First-principles data

Within HSE, In_Si in 4H-silicon carbide (4H polytype, charge 0, spin 1/2, on the hexagonal site of Si, about C1 symmetry, nucleus: Si with 4 C at 1.86 to 1.89 Å, 5.01 Å from the atom with the most spin) (remark: rough, as it's sensitive to the k-mesh; the isotropic part lacks core polarization) is found to have a ²⁹Si isotropic hf coupling (A_xx + A_yy + A_zz)/3 of 19.5 MHz and a ²⁹Si anisotropic HFCC A_aniso (A∥ = A_iso + 2A_aniso) of -2.83 MHz. Within HSE06 ΔSCF on r²SCAN geometries, the O_i–Mg_Zn complex in IGZO (InGaZnO4) (#10) (Ga and Zn ordered in rows, charge -2, atom: Mg with 6 O at 2.00 to 2.22 Å, part of the defect) (remark: such values missed their lab check, which had only other elements; the frozen core may make Mg's shifts 10 to 20% too large) is found to have a Mg 2p core-level binding energy shift relative to substitutional Mg on the Zn site in charge state 0 of -0.86 eV. Within r²SCAN on HSE06 geometries, C on O's site in MgO (Fm-3m) (charge +2, spin 1, about C2v symmetry, nucleus: O with 6 Mg at 1.92 to 2.16 Å, 3.11 Å from the atom with the most spin, mean of 2 alike) (remark: this charge is never the stable one; in a test radical the isotropic part was over 25% off the all-electron value) is found to have an isotropic hyperfine parameter a for ¹⁷O of -3.94 MHz and an axial component of the ¹⁷O hyperfine tensor, (A∥ − A_iso)/2 of -2.15 MHz. Within r²SCAN, N at the coincidence interface of Mo(110) with Ta-terminated WC-type TaN(0001) (one solute atom per 1.05 nm², matched at 15:14 surface cells, rotated by 0.4°, TaN strained by 1.4% and -0.7%) (remark: this method missed its lab check; an idealized interface, with no sites tried inside the TaN; the host has moments that may be an artifact) is found to have a ΔW_sep per solute atom (Rice-Wang), solute on the Mo fracture surface, negative for embrittlement of -0.12 eV and a W_sep(segregated) − W_sep(clean), solute on the Mo free surface of -0.02 J/m². Within binary-encounter-Bethe (BEB) theory on Hartree-Fock orbitals with an ωB97M-V threshold, gaseous CoF2(OH) (name: difluoro(hydroxo)cobalt) (remark: not checked against measurements; Hartree-Fock's electronic state may differ from DFT's) is found to have a maximum total electron-impact ionization cross section of 6.12 Å² and an energy of the electron-impact ionisation cross-section maximum of 118 eV. The etch step (*Si)GeH2F + HCl(g) → *SiH + GeH2ClF(g) (HCl breaking the last Ge-Si back bond) on H-terminated Si(111) (one H per surface Si atom) (1.15 nm² surface cell) was studied in HSE06-D3(BJ)//r²SCAN+rVV10 (remark: its k-points omit Γ, so the gap may be too wide), where its lowest unoccupied energy level of the slab relative to vacuum after the reaction step and removal of any gaseous product equals -3.42 eV. Within optB88-vdW//rev-vdW-DF2, the reaction SiH* → H* + Si* on Co/Si-terminated CoSi(100) (remark: not checked against measurements) is found to have an energy change of the surface reaction, each species adsorbed on its own of -0.04 eV. Within harmonic transition-state theory on optB88-vdW//rev-vdW-DF2, the reaction Mo((CH3)3CN)2(N(CH3)2)2* → Mo((CH3)3CN)(N(CH3)2)2* + (CH3)3CN* on Mo(110) precovered with 3.4 C2H5 per nm² (surface cell area 1.75 nm²) (remark: the same calculation in rev-vdW-DF2 missed its lab check on clean surfaces' barriers; may be too fast, as any rise to the separated fragments isn't counted) is found to have a log₁₀ of the reaction probability per gas-surface collision at 300 °C, without blocking by the layer of 0.0. the gas-phase ligand exchange Cu(acac)2 + BH3 → CuH(acac) + BH2OC(CH3)(CHC(CH3)(O)) (acac: acetylacetonate) was studied in PW6B95-D3(BJ)//ωB97X-D3(BJ) (remark: not checked against measurements), where its ΔH of reaction at 298 K equals -31.6 kJ mol⁻¹. Y on Pb's site in PbZrO3 (Pbam) (on the 4h site with 8 O neighbours at a mean 2.73 Å) was studied in HSE, where its d_min(Y–O), q = +1 equals 2.32 Å, its Δr(Y) from the lattice site, q = +1 equals 0.11 Å, its d_min(Y–O), q = -1 equals 2.24 Å and its Δr(Y) from the lattice site, q = -1 equals 0.11 Å. Within ωB97M-V//ωB97X-D3(BJ), the O⁻ + GaCl dissociation channel of isolated GaOCl⁻ (remark: not checked against measurements) is found to have a reaction energy for dissociation at 0 K of 3.23 eV. a threefold-coordinated Si atom bonded to two O and one Si near the interface of SiO2 on Si0.75Ge0.25(110) strained to the in-plane lattice constant of Si (1.4 Å into the amorphous SiO2 from interface 1, Fermi level at the VBM of Si0.75Ge0.25, against H2 molecules) was studied in HSE (remark: one site in one model; not checked against measurements), where its formation energy starting from the H-saturated site, charge state q = +1 equals 1.18 eV, its formation energy starting from the H-saturated site, charge state q = 0 equals 1.53 eV and its formation energy starting from the H-saturated site, charge state q = -1 equals 2.76 eV. an O vacancy holding one H in amorphous In-Ga-Zn oxide (In:Ga:Zn = 2:3:1) was studied in HSE06 (relaxed in HSE06) (remark: a learned potential made the glass; not checked against measurements; leaves out levels buried in the valence band; some of its traps are shallow in r2SCAN, and may ionise in a larger cell), where its standard deviation among sites of the filled Kohn-Sham defect level, charge state -1 equals 0.37 eV. the Sr–Xe pair (neutral atoms, isolated) (lowest state identified, atoms colliding head-on, vs. initial relative kinetic energy) was studied in scalar-relativistic r²SCAN (remark: not checked against measurements), where its classical turning point at 1000 eV equals 0.705 Å and its classical turning point at 3000 eV equals 0.4963 Å. As_N in wurtzite gallium nitride (charge +1, spin 1/2, about C1 symmetry, nucleus: As with 4 Ga at 2.28 to 2.36 Å, part of the defect and with the most spin) was studied in HSE, where its arsenic-75 quadrupolar coupling constant C_Q equals 240 MHz, its asymmetry parameter η equals 0.04, its Voronoi spin population of the atom equals 0.397 electrons, its atomic s spin population ρ_s (PAW sphere) equals 0.003 electrons, its net p-electron spin within the atom's projector augmented-wave sphere equals 0.247 electrons and its d-orbital spin population in the atom's PAW sphere equals 0.002 electrons. Na_Hf in monoclinic hafnia (charge -2, spin 1/2, about C1 symmetry, nucleus: Hf with 7 O at 2.03 to 2.31 Å, 2.04 Å from the atom with the most spin) was studied in HSE (remark: this charge is never the stable one; the isotropic part lacks core polarization), where its Hf-177 isotropic HFCC equals -25.0 MHz and its b(¹⁷⁷Hf) in A∥ = a + 2b equals 1.03 MHz. Nb_Si in low quartz (silica) (total spin moment of 2 μB in the -1 charge state and 1 μB in the -2 charge state) was studied in HSE (remark: a lower electronic state was found; such values missed their lab check), where its relaxation energy in charge state -1, from the equilibrium geometry of charge state -2 equals 3.50 eV. a (001)-oriented ferroelectric KNbO3 film (P4mm) sandwiched between short-circuited rhodium-terminated RhAl(001) electrodes (17 cation layers, NbO2-terminated, CsCl-type RhAl strained to match the film, abrupt interfaces, single domain, layers numbered from the interface the polarization points away from) was studied in r²SCAN+rVV10 (remark: not checked against measurements; the electrode is strained by up to 5.6%), where its out-of-plane polar cation–anion displacement δ_z in cation plane 13 equals 0.11 Å, its out-of-plane polar cation–anion displacement δ_z in cation plane 14 equals 0.06 Å, its out-of-plane polar cation–anion displacement δ_z in cation plane 15 equals 0.07 Å, its out-of-plane polar cation–anion displacement δ_z in cation plane 16 equals 0.01 Å and its out-of-plane polar cation–anion displacement δ_z in cation plane 17 equals 0.08 Å. the reaction H2* + Cl* → HCl* + H* on Si-terminated CoSi2(111) was studied in r²SCAN+rVV10//rev-vdW-DF2 (remark: not checked against measurements), where its energy change of the surface reaction, each species adsorbed on its own equals 0.42 eV. Within RPBE, the asymmetric 51.7° grain boundary (6 -8 5)/(2 0 -1) (Σ25) in fcc Cu (remark: not checked against measurements) is found to have an excess energy of the grain boundary per unit area of 0.74 J/m². CrB-type niobium monoboride was studied in PBEsol + Boltzmann transport (remark: the same calculation in r2SCAN missed its lab check), where its electron mean free path in the a direction at 295 K, as the ρλ product over the electron-phonon resistivity equals 16.2 nm, its b-axis electron mean free path at 295 K, ρλ/ρ_ph equals 15.7 nm, its electron mean free path λ along c at 295 K, from the ρλ product and the phonon-limited resistivity equals 16.3 nm, its current-weighted electron MFP along a at 295 K equals 17.8 nm, its current-weighted electron mean free path along the b axis at 295 K equals 17.1 nm and its current-weighted electron mean free path along the c axis at 295 K equals 17.6 nm. Within HISS, a vacancy of O in cubic Y2O3 (Ia-3) (net spin 1 μB at charge +1 and 0 μB at charge 0) (remark: such values missed their lab check) is found to have an emission FWHM at 0 K for electron capture in charge state +1 of 0.47 eV. Within CCSD(T)//ωB97X-D3(BJ), gaseous MoEt (name: ethylmolybdenum) (remark: not checked against measurements) is found to have a vertical ionization potential of 7.18 eV, an AIE (cation rearranges) of 6.65 eV, a vertical electron affinity EA_v of 0.60 eV, an adiabatic EA of 0.63 eV and a vertical electron detachment energy of the anion of 0.61 eV. Within DD-r²SCAN, Au_i in beta-silicon nitride (total spin moment of 1 μB in the -2 charge state and 0 μB in the -3 charge state) (remark: one charge is never the lowest (negative U); such values missed their lab check) is found to have a spectral width of the emission at T = 0 K (h⁺ capture, initial q = -3) of 0.65 eV. Within RPBE, oxygen vacancy near the a-ZrO2/a-Al2O3 interface (0.1 Å into the amorphous Al2O3 from interface 1, total charge 0, reaction: the O vacancy + H2 → 2 H on its cations) (remark: one path at one site in one model; the H2 is bound to the site; a doubtful saddle; no saddle lies above both ends; not checked against measurements) is found to have a saddle-point energy relative to the neutral site and H2 at infinite separation of 1.18 eV. Within r²SCAN, polar orthorhombic Hf0.75Zr0.25O2 (S.G. 29, Pca21), 6.25% O site vacancies, uncompensated (σ = 0, Hf24Zr8O60 SQS (one configuration), monodomain, direction 1 = longest axis, direction 3 = +P defined from the fluorite structure) (remark: not checked against measurements) is found to have a piezoelectric tensor element e33 of -1.64 C/m2, a piezoelectric tensor element e31 of -1.37 C/m2, a piezoelectric tensor element e32 of -1.39 C/m2, a piezoelectric tensor element e15 of -0.15 C/m2 and a piezoelectric tensor element e24 of 0.62 C/m2. Within r²SCAN+rVV10, a polar tetragonal (P4mm) BaTiO3(001) slab between the (001) faces of two short-circuited vanadium electrodes (film: 17 cation layers, termination: TiO2, electrodes: V (bcc) strained to the film, model: abrupt single-domain) (remark: not checked against measurements; the electrode is strained by up to 5.9%; carriers spilled into the film in r2SCAN+rVV10, so barriers and fields reflect a pinned band edge, not the interface) is found to have an internal electric field along the film normal (positive along the polarization) of -0.7 MV/cm. Within PBEsol + Boltzmann transport with a constant relaxation time, CoGa3 (#136) (at the r2SCAN equilibrium geometry) (remark: the same calculation in r2SCAN missed its lab check on Hall coefficients for a constant mean free path; the mean Hall coefficient's sign depends on the scattering that is assumed) is found to have an initial slope dρ_H/dB of the ordinary Hall resistivity for B ∥ a at 295 K (negative if electron-like) of 1.34 ×10⁻¹⁰ m³/C, a 295 K low-field ordinary Hall coefficient (B along c, electrons negative, holes positive) of -13.5 ×10⁻¹⁰ m³/C and an ordinary ⟨R_H⟩ (295 K, B → 0, orientation average) of -3.60 ×10⁻¹⁰ m³/C. Within HSE06 on r²SCAN geometries, an O atom (bonded to 3 Ga at 1.83 to 1.96 Å) in Ga2O3 (amorphous) (quenched, defect-free, sample ID 3) (remark: such values missed their lab check; a learned potential made the glass) is found to have a nuclear quadrupole coupling constant C_Q of ¹⁷O of 5.87 MHz. Within B3LYP-D4/C-PCM, the first intermediate in the aqueous cleavage of the Si-O bond of Si(OSiH3)2(OH)-OSiH3 (a cluster model of SiO2) by HF with HCl (3 further explicit waters, etchant at 1 mol/L, its parts already together, associative path; at this point: adduct) is found to have a distance between the central Si and the leaving O of 1.643 Å, a Si–F distance to the incoming group of 1.717 Å and an angle between the newly bound group and the leaving group at the reaction center of 93 degrees. Within r²SCAN+rVV10, the reaction [CH3O3S]* + HfCl4 → Cl* + [CH3O3S]HfCl3* at a full inhibitor layer of methanesulfonic acid (bound by MeSO3H → CH3SO3* + ½ H2; 6.1 per nm²) on clean W(110) (1.48 nm² supercell) (remark: not checked against measurements) is found to have an apparent activation energy relative to the separated reactants of 1.55 eV and an activation barrier from the adsorbed state of 2.65 eV. S at the Rh/SiO2 coincidence phase boundary, (111) plane of Rh against the O-terminated (0001) plane of α-quartz SiO2 (substituting on the most compressed Rh site, one solute atom per 0.81 nm², matched at 13:4 surface cells, rotated by 13.9°, SiO2 strained by -1.5% and -1.5%) was studied in r²SCAN (remark: not checked against measurements; an idealized interface, with no sites tried inside the SiO2), where its E_seg vs. substitutional solute in bulk Rh (E_seg < 0: segregation favored) equals -0.67 eV.